First-principles data

With PET-MAD, by heating in classical dynamics, we obtain for cubic GeTe (temperature: 1200) an onset temperature of the first change in average crystal symmetry in MD heating runs using a universal machine-learning potential of 112 K.